Relaxed structures from a DFT study of W on Ge's site at the 30° Shockley partial in Ge (Fd-3m)

They can include metastable forms and reference structures, such as a clean host or a free molecule. Learned potentials proposed many of the starting structures, and made any amorphous part.

The defect in the dipole's cell (Ge575W, net moment 2 μB), relaxed in r2SCAN:
576
Lattice="21.4749 -19.7064 0.976 20.3655 19.7064 -0.8394 0 0 16.0607" pbc="T T T"
Ge 12.511 9.423 -0.344
Ge 28.77 10.253 -0.278
Ge 17.223 6.148 -0.165
Ge 26.492 6.962 -0.19
Ge 26.47 9.412 -0.198
Ge 14.849 10.238 -0.22
Ge 14.869 12.71 -0.187
Ge 21.94 2.861 -0.056
Ge 17.277 3.689 -0.097
Ge 24.242 3.686 -0.083
Ge 24.186 6.14 -0.137
Ge 19.545 6.961 -0.136
Ge 19.523 9.42 -0.15
Ge 21.843 10.236 -0.145
Ge 21.85 12.695 -0.113
Ge 17.212 13.52 -0.124
Ge 24.166 13.513 -0.141
Ge 24.204 15.971 -0.073
Ge 17.288 15.981 -0.038
Ge 19.63 16.813 -0.024
Ge 19.743 -0.416 0.084
Ge 15.198 0.406 0.071
Ge 22.042 0.405 0.06
Ge 12.934 -0.428 0.152
Ge 12.969 -2.9 0.286
Ge 26.88 -2.865 0.254
Ge 31.568 -3.6 0.397
Ge 10.746 -6.302 0.462
Ge 31.644 -6.098 0.513
Ge 10.74 -3.896 0.46
Ge 8.409 -7.023 0.586
Ge 6.141 -2.895 0.704
Ge 33.925 -2.919 0.798
Ge 6.204 -0.409 0.88
Ge 3.949 0.428 0.98
Ge 41.3 -0.422 1.116
Ge 39.02 0.432 1.175
Ge 4.233 2.887 1.205
Ge 6.602 3.687 1.282
Ge 34.297 -0.471 1.416
Ge 6.646 6.154 1.367
Ge 34.565 3.759 1.51
Ge 34.585 6.2 1.547
Ge 8.994 6.94 1.576
Ge 11.339 10.269 1.629
Ge 32.266 2.974 1.722
Ge 13.71 6.139 1.743
Ge 29.956 7.01 1.674
Ge 29.942 9.449 1.697
Ge 9.6 -0.653 1.794
Ge 11.434 2.812 1.752
Ge 13.753 3.673 1.829
Ge 27.665 6.155 1.805
Ge 16.038 6.964 1.825
Ge 16.026 9.429 1.803
Ge 25.312 10.227 1.82
Ge 25.312 12.678 1.846
Ge 18.456 2.864 1.936
Ge 25.416 2.866 1.924
Ge 20.769 3.682 1.94
Ge 27.709 3.7 1.859
Ge 20.711 6.139 1.881
Ge 23.024 6.956 1.871
Ge 23 9.411 1.858
Ge 18.355 10.242 1.854
Ge 18.369 12.705 1.886
Ge 20.697 13.521 1.903
Ge 30.1 -0.391 2.019
Ge 25.55 0.41 2.014
Ge 20.751 15.981 1.981
Ge 23.075 16.809 1.959
Ge 16.285 -0.419 2.132
Ge 23.25 -0.417 2.056
Ge 11.749 0.384 2.133
Ge 18.584 0.41 2.089
Ge 18.77 -16.805 2.196
Ge 21.091 -15.98 2.175
Ge 21.064 -3.69 2.205
Ge 16.419 -2.875 2.224
Ge 23.376 -2.872 2.208
Ge 21.139 -13.523 2.25
Ge 16.524 -12.689 2.312
Ge 23.465 -12.706 2.264
Ge 16.523 -10.238 2.335
Ge 23.478 -10.246 2.294
Ge 18.834 -9.42 2.293
Ge 25.807 -9.433 2.34
Ge 18.81 -6.965 2.278
Ge 25.793 -6.969 2.317
Ge 14.171 -6.165 2.347
Ge 21.122 -6.147 2.265
Ge 14.127 -3.711 2.291
Ge 28.072 -3.684 2.307
Ge 28.121 -6.149 2.396
Ge 9.581 -3.01 2.434
Ge 30.389 -2.821 2.38
Ge 32.265 0.613 2.379
Ge 30.487 -10.28 2.503
Ge 11.895 -9.462 2.459
Ge 11.88 -7.023 2.481
Ge 32.838 -6.95 2.555
Ge 7.254 -6.218 2.613
Ge 7.276 -3.779 2.657
Ge 35.172 -6.087 2.763
W 35.189 -3.576 2.829
Ge 7.58 0.376 2.804
Ge 37.602 -2.855 2.945
Ge 2.833 -0.424 2.981
Ge 0.55 0.421 3.045
Ge 37.942 -0.419 3.194
Ge 35.663 0.375 3.33
Ge 7.801 2.824 3.272
Ge 35.7 2.871 3.463
Ge 10.175 6.084 3.621
Ge 33.43 7.009 3.572
Ge 10.172 3.586 3.684
Ge 31.1 3.877 3.689
Ge 31.094 6.285 3.69
Ge 12.51 6.944 3.721
Ge 12.512 9.43 3.67
Ge 28.787 10.236 3.735
Ge 26.504 6.967 3.822
Ge 26.476 9.418 3.816
Ge 14.847 10.255 3.793
Ge 14.863 12.735 3.807
Ge 14.948 2.856 3.881
Ge 28.867 2.89 3.865
Ge 17.27 3.682 3.921
Ge 24.251 3.684 3.93
Ge 17.215 6.143 3.85
Ge 24.197 6.14 3.875
Ge 19.539 6.959 3.879
Ge 19.522 9.418 3.862
Ge 21.843 10.237 3.868
Ge 21.857 12.697 3.897
Ge 17.206 13.532 3.894
Ge 24.176 13.515 3.871
Ge 24.225 15.974 3.936
Ge 28.905 0.42 3.995
Ge 21.948 2.863 3.957
Ge 17.271 15.996 3.977
Ge 19.612 16.815 4.009
Ge 19.793 -0.413 4.085
Ge 26.64 -0.415 4.074
Ge 15.073 0.403 4.12
Ge 22.091 0.408 4.061
Ge 22.22 -16.813 4.176
Ge 17.635 -15.981 4.233
Ge 24.56 -15.986 4.197
Ge 17.591 -3.695 4.231
Ge 24.555 -3.696 4.24
Ge 19.893 -2.869 4.201
Ge 12.766 -0.455 4.231
Ge 17.671 -13.524 4.299
Ge 24.619 -13.525 4.275
Ge 19.986 -12.701 4.268
Ge 26.958 -12.715 4.34
Ge 19.991 -10.243 4.297
Ge 22.311 -9.426 4.299
Ge 15.343 -6.972 4.342
Ge 22.289 -6.968 4.283
Ge 24.611 -6.154 4.309
Ge 17.648 -6.149 4.287
Ge 12.969 -2.903 4.308
Ge 26.87 -2.864 4.277
Ge 13.067 -10.266 4.435
Ge 26.983 -10.245 4.362
Ge 15.365 -9.423 4.352
Ge 29.33 -6.949 4.43
Ge 31.695 -3.609 4.438
Ge 29.322 -9.432 4.482
Ge 10.698 -6.174 4.486
Ge 31.668 -6.099 4.523
Ge 10.682 -3.711 4.492
Ge 8.405 -7.023 4.602
Ge 6.185 -2.925 4.709
Ge 6.402 -0.458 4.826
Ge 34.094 -2.807 4.917
Ge 4.101 0.409 4.944
Ge 32.305 0.651 4.945
Ge 41.241 -0.421 5.183
Ge 4.256 2.878 5.208
Ge 34.438 -0.392 5.323
Ge 38.962 0.435 5.268
Ge 6.617 3.68 5.277
Ge 6.657 6.151 5.371
Ge 34.585 3.776 5.487
Ge 32.285 3.002 5.61
Ge 34.592 6.212 5.555
Ge 9.002 6.942 5.587
Ge 11.345 10.277 5.649
Ge 29.954 7.012 5.739
Ge 29.942 9.449 5.738
Ge 11.403 2.794 5.782
Ge 13.736 3.655 5.849
Ge 13.699 6.128 5.762
Ge 27.66 6.158 5.827
Ge 16.03 6.957 5.839
Ge 16.023 9.425 5.812
Ge 25.311 10.225 5.835
Ge 30.261 -0.365 5.925
Ge 18.461 2.865 5.946
Ge 25.411 2.868 5.948
Ge 27.703 3.704 5.868
Ge 20.713 6.139 5.892
Ge 23.026 6.956 5.881
Ge 22.999 9.41 5.871
Ge 18.355 10.238 5.865
Ge 18.374 12.701 5.893
Ge 25.306 12.674 5.866
Ge 20.704 13.518 5.914
Ge 20.772 3.683 5.952
Ge 20.765 15.977 5.991
Ge 23.09 16.81 5.966
Ge 16.323 -0.42 6.096
Ge 23.223 -0.417 6.104
Ge 18.612 0.41 6.069
Ge 25.514 0.412 6.078
Ge 18.76 -16.801 6.229
Ge 21.085 -15.976 6.201
Ge 21.062 -3.69 6.223
Ge 16.423 -2.876 6.229
Ge 23.372 -2.872 6.226
Ge 21.136 -13.519 6.27
Ge 16.531 -12.682 6.32
Ge 23.462 -12.698 6.283
Ge 16.525 -10.233 6.349
Ge 23.481 -10.237 6.311
Ge 18.836 -9.417 6.31
Ge 18.808 -6.963 6.298
Ge 25.804 -6.958 6.332
Ge 21.12 -6.146 6.284
Ge 14.133 -3.714 6.312
Ge 28.106 -3.662 6.316
Ge 11.573 0.358 6.255
Ge 11.895 -9.466 6.446
Ge 25.812 -9.424 6.358
Ge 11.885 -7.029 6.444
Ge 14.176 -6.168 6.355
Ge 28.136 -6.133 6.406
Ge 30.445 -2.803 6.376
Ge 30.493 -10.278 6.519
Ge 32.838 -6.942 6.58
Ge 7.246 -6.224 6.634
Ge 9.548 -3 6.583
Ge 7.253 -3.787 6.705
Ge 35.185 -6.153 6.798
Ge 35.234 -3.683 6.931
Ge 2.906 -0.423 6.941
Ge 7.393 0.413 6.928
Ge 37.594 -2.877 6.977
Ge 0.623 0.42 7.019
Ge 37.749 -0.408 7.25
Ge 9.53 -0.647 7.258
Ge 7.764 2.847 7.305
Ge 35.453 0.471 7.4
Ge 35.658 2.933 7.491
Ge 10.166 6.087 7.64
Ge 33.432 7.012 7.587
Ge 10.153 3.592 7.706
Ge 31.153 3.706 7.699
Ge 31.137 6.167 7.703
Ge 12.504 6.942 7.738
Ge 12.513 9.426 7.685
Ge 26.492 6.963 7.839
Ge 26.47 9.412 7.832
Ge 14.852 10.239 7.809
Ge 28.771 10.251 7.75
Ge 14.879 12.71 7.832
Ge 29.07 0.445 7.95
Ge 14.963 2.855 7.893
Ge 28.866 2.894 7.873
Ge 17.277 3.689 7.932
Ge 24.242 3.687 7.946
Ge 17.222 6.148 7.862
Ge 24.186 6.141 7.892
Ge 19.544 6.961 7.893
Ge 19.523 9.421 7.877
Ge 21.844 10.235 7.884
Ge 21.851 12.694 7.915
Ge 17.219 13.521 7.904
Ge 24.167 13.513 7.889
Ge 21.939 2.862 7.974
Ge 17.285 15.982 7.987
Ge 24.206 15.97 7.958
Ge 19.625 16.811 8.013
Ge 19.743 -0.415 8.113
Ge 26.762 -0.41 8.057
Ge 15.199 0.406 8.1
Ge 22.041 0.406 8.088
Ge 22.238 -16.814 8.185
Ge 24.575 -15.987 8.202
Ge 17.582 -3.693 8.247
Ge 24.566 -3.688 8.25
Ge 19.883 -2.87 8.217
Ge 12.934 -0.429 8.182
Ge 17.618 -15.973 8.257
Ge 17.662 -13.516 8.317
Ge 24.627 -13.526 8.283
Ge 19.981 -12.699 8.286
Ge 26.967 -12.721 8.349
Ge 19.993 -10.241 8.313
Ge 22.313 -9.423 8.315
Ge 22.295 -6.964 8.297
Ge 17.637 -6.148 8.304
Ge 24.618 -6.148 8.322
Ge 12.969 -2.9 8.316
Ge 26.89 -2.862 8.285
Ge 26.987 -10.249 8.376
Ge 15.359 -9.428 8.368
Ge 15.331 -6.977 8.361
Ge 29.327 -6.946 8.447
Ge 13.049 -10.247 8.452
Ge 29.324 -9.431 8.496
Ge 10.746 -6.304 8.492
Ge 31.664 -6.089 8.547
Ge 10.74 -3.897 8.49
Ge 31.668 -3.592 8.481
Ge 8.409 -7.024 8.615
Ge 6.143 -2.896 8.735
Ge 34.036 -2.827 8.922
Ge 6.206 -0.41 8.912
Ge 3.952 0.429 9.012
Ge 41.297 -0.423 9.148
Ge 39.013 0.421 9.213
Ge 4.234 2.888 9.236
Ge 6.603 3.688 9.313
Ge 34.268 -0.383 9.406
Ge 6.648 6.156 9.397
Ge 34.562 3.775 9.542
Ge 34.583 6.212 9.58
Ge 8.996 6.942 9.607
Ge 29.955 7.013 9.707
Ge 29.941 9.451 9.729
Ge 11.346 10.271 9.664
Ge 9.601 -0.654 9.825
Ge 11.434 2.811 9.782
Ge 32.257 3.002 9.755
Ge 13.711 6.138 9.773
Ge 27.664 6.157 9.835
Ge 16.028 9.423 9.831
Ge 25.312 10.227 9.85
Ge 13.754 3.672 9.859
Ge 27.707 3.703 9.888
Ge 20.711 6.139 9.911
Ge 16.04 6.959 9.854
Ge 23.024 6.956 9.901
Ge 23 9.411 9.888
Ge 18.357 10.239 9.883
Ge 18.373 12.701 9.915
Ge 25.312 12.677 9.876
Ge 20.7 13.518 9.934
Ge 30.091 -0.389 10.047
Ge 25.547 0.412 10.043
Ge 18.456 2.865 9.965
Ge 25.414 2.868 9.954
Ge 20.769 3.683 9.97
Ge 20.754 15.977 10.012
Ge 23.077 16.807 9.99
Ge 23.248 -0.416 10.085
Ge 18.585 0.41 10.119
Ge 18.767 -16.812 10.232
Ge 21.089 -15.984 10.208
Ge 21.062 -3.689 10.233
Ge 23.373 -2.871 10.232
Ge 16.285 -0.419 10.162
Ge 11.75 0.384 10.163
Ge 21.138 -13.525 10.281
Ge 16.525 -12.684 10.343
Ge 23.464 -12.707 10.295
Ge 23.479 -10.246 10.325
Ge 18.834 -9.418 10.323
Ge 18.809 -6.964 10.308
Ge 25.795 -6.968 10.347
Ge 21.122 -6.146 10.295
Ge 14.127 -3.711 10.322
Ge 28.079 -3.681 10.338
Ge 16.419 -2.875 10.253
Ge 16.523 -10.235 10.366
Ge 25.808 -9.432 10.37
Ge 14.171 -6.165 10.378
Ge 28.123 -6.146 10.425
Ge 30.399 -2.818 10.409
Ge 32.241 0.645 10.396
Ge 30.491 -10.278 10.535
Ge 11.895 -9.462 10.491
Ge 11.881 -7.023 10.513
Ge 9.583 -3.011 10.464
Ge 32.84 -6.949 10.592
Ge 7.255 -6.22 10.643
Ge 7.278 -3.78 10.687
Ge 35.19 -6.165 10.806
Ge 7.581 0.375 10.835
Ge 35.242 -3.699 10.897
Ge 37.61 -2.895 10.98
Ge 2.833 -0.426 11.011
Ge 0.55 0.417 11.075
Ge 37.895 -0.437 11.214
Ge 35.639 0.396 11.332
Ge 7.802 2.823 11.302
Ge 35.698 2.883 11.492
Ge 33.429 7.009 11.608
Ge 10.172 3.584 11.714
Ge 31.097 3.885 11.728
Ge 10.175 6.081 11.651
Ge 31.09 6.292 11.726
Ge 12.512 9.424 11.703
Ge 12.51 6.939 11.752
Ge 26.476 9.418 11.847
Ge 14.851 10.237 11.825
Ge 28.787 10.236 11.768
Ge 14.948 2.855 11.912
Ge 28.865 2.895 11.894
Ge 17.216 6.142 11.881
Ge 24.197 6.14 11.906
Ge 19.539 6.958 11.91
Ge 26.504 6.967 11.853
Ge 19.522 9.417 11.894
Ge 21.843 10.236 11.899
Ge 14.873 12.708 11.852
Ge 21.857 12.695 11.929
Ge 17.212 13.518 11.927
Ge 24.177 13.514 11.901
Ge 28.897 0.425 12.022
Ge 21.948 2.863 11.988
Ge 17.27 3.681 11.951
Ge 24.251 3.684 11.961
Ge 17.265 15.978 12.014
Ge 24.228 15.973 11.966
Ge 19.605 16.808 12.034
Ge 19.792 -0.412 12.116
Ge 26.633 -0.412 12.103
Ge 22.091 0.409 12.092
Ge 22.22 -16.817 12.207
Ge 24.56 -15.987 12.228
Ge 19.893 -2.868 12.231
Ge 15.073 0.402 12.15
Ge 17.634 -15.98 12.264
Ge 17.67 -13.523 12.329
Ge 24.618 -13.526 12.306
Ge 19.985 -12.702 12.298
Ge 19.99 -10.244 12.327
Ge 22.31 -9.427 12.328
Ge 22.286 -6.969 12.312
Ge 24.607 -6.155 12.337
Ge 17.648 -6.149 12.318
Ge 17.592 -3.695 12.261
Ge 24.544 -3.697 12.263
Ge 12.97 -2.903 12.339
Ge 26.853 -2.863 12.295
Ge 12.766 -0.455 12.262
Ge 26.958 -12.715 12.37
Ge 26.983 -10.246 12.392
Ge 15.365 -9.421 12.383
Ge 15.343 -6.971 12.373
Ge 13.067 -10.266 12.469
Ge 29.322 -9.433 12.513
Ge 29.328 -6.95 12.46
Ge 10.699 -6.175 12.517
Ge 10.683 -3.711 12.523
Ge 31.676 -3.604 12.482
Ge 8.405 -7.023 12.634
Ge 31.667 -6.097 12.558
Ge 6.187 -2.926 12.739
Ge 34.066 -2.852 12.887
Ge 6.402 -0.459 12.856
Ge 4.101 0.407 12.973
Ge 32.308 0.633 12.963
Ge 41.23 -0.426 13.208
Ge 4.256 2.877 13.238
Ge 34.444 -0.428 13.312
Ge 38.945 0.415 13.284
Ge 6.617 3.678 13.307
Ge 6.656 6.149 13.401
Ge 34.585 3.764 13.524
Ge 32.287 2.986 13.635
Ge 34.592 6.204 13.59
Ge 9.001 6.938 13.616
Ge 11.342 10.272 13.68
Ge 11.403 2.793 13.812
Ge 13.7 6.125 13.793
Ge 29.953 7.013 13.775
Ge 16.024 9.42 13.847
Ge 29.942 9.451 13.772
Ge 30.251 -0.361 13.949
Ge 13.736 3.653 13.88
Ge 27.703 3.704 13.901
Ge 20.713 6.139 13.924
Ge 27.659 6.158 13.859
Ge 16.031 6.953 13.872
Ge 23.026 6.955 13.912
Ge 22.999 9.409 13.903
Ge 18.356 10.234 13.898
Ge 25.31 10.224 13.866
Ge 18.375 12.696 13.931
Ge 25.306 12.673 13.898
Ge 20.703 13.517 13.946
Ge 18.461 2.865 13.978
Ge 25.411 2.868 13.979
Ge 20.772 3.683 13.983
Ge 20.766 15.975 14.014
Ge 23.091 16.809 13.994
Ge 16.323 -0.42 14.128
Ge 23.222 -0.418 14.136
Ge 18.613 0.41 14.101
Ge 25.512 0.412 14.11
Ge 21.078 -15.984 14.23
Ge 18.753 -16.817 14.255
Ge 21.131 -13.526 14.3
Ge 23.457 -12.703 14.313
Ge 23.476 -10.242 14.34
Ge 18.835 -9.419 14.34
Ge 18.807 -6.965 14.329
Ge 21.119 -6.147 14.314
Ge 14.133 -3.714 14.343
Ge 21.06 -3.691 14.253
Ge 28.065 -3.67 14.333
Ge 16.424 -2.876 14.26
Ge 23.369 -2.873 14.254
Ge 11.573 0.357 14.286
Ge 16.529 -12.685 14.351
Ge 16.524 -10.235 14.38
Ge 25.807 -9.429 14.387
Ge 25.795 -6.964 14.36
Ge 14.176 -6.167 14.386
Ge 28.125 -6.139 14.432
Ge 30.381 -2.801 14.374
Ge 30.491 -10.282 14.549
Ge 11.895 -9.465 14.479
Ge 11.885 -7.028 14.476
Ge 32.831 -6.948 14.612
Ge 9.548 -3 14.614
Ge 7.246 -6.224 14.665
Ge 7.254 -3.787 14.736
Ge 35.182 -6.171 14.828
Ge 35.227 -3.702 14.897
Ge 37.59 -2.89 15.011
Ge 2.902 -0.424 14.968
Ge 0.617 0.417 15.043
Ge 7.392 0.412 14.958
Ge 9.529 -0.647 15.288
Ge 37.751 -0.421 15.278
Ge 7.764 2.846 15.335
Ge 35.444 0.411 15.43
Ge 35.65 2.891 15.523
Ge 33.433 7.007 15.619
Ge 10.153 3.592 15.737
Ge 31.159 3.692 15.73
Ge 10.165 6.086 15.67
Ge 31.14 6.157 15.734
Ge 12.504 6.94 15.768
Ge 14.963 2.855 15.924
Ge 28.868 2.892 15.904
Ge 29.073 0.445 15.984
Ge 26.763 -0.412 16.088
Ge 22.236 -16.817 16.213
Ge 24.574 -15.99 16.231
Ge 19.885 -2.871 16.249
Ge 17.607 -15.988 16.283
Ge 17.655 -13.528 16.347
Ge 24.624 -13.529 16.313
Ge 19.976 -12.707 16.316
Ge 19.989 -10.247 16.343
Ge 22.31 -9.427 16.345
Ge 22.293 -6.967 16.327
Ge 17.637 -6.149 16.335
Ge 17.583 -3.693 16.279
Ge 24.559 -3.69 16.281
Ge 26.964 -12.725 16.379
Ge 26.981 -10.254 16.405
Ge 15.359 -9.429 16.399
Ge 15.331 -6.978 16.391
Ge 24.615 -6.15 16.353
Ge 13.05 -10.251 16.483
Ge 29.317 -9.438 16.526
Ge 29.313 -6.955 16.474
